First-principles data

Within r2SCAN meta-GGA, CaAg3O4 (space group Pm-3n) is found to have a minimum over directions of the r2SCAN phonon-limited resistivity ρ at room temperature of 57.79 micro-ohm cm.
Within r²SCAN+rVV10, CsTl3(TeO3)2 (space group P21) is found to have a volume of 21.7 Å³/atom.
When K2MgMo2O8·2H2O (P-1) is measured, the density is 3.037 g/cm³ (triclinic, X-ray density, X-ray powder diffraction). K2MgMo2O8·2H2O (space group P-1) was studied in r²SCAN+rVV10, where its calculated density equals 3.13 g/cm³, its energy relative to competing phases equals -15 meV atom⁻¹ and its crystal binding energy relative to isolated atoms equals 4.82 eV per atom.
Within HSE06 hybrid DFT, Ba3In2WO9 (space group P-3m1) is found to have a calculated E_gap of 4.00 eV.